Computed values

formula & functional & bulk modulus [GPa] & observed \\
\hline
hcp Cd & DFT (PBEsol) & 58 & bulk modulus = 49 GPa (hcp) \\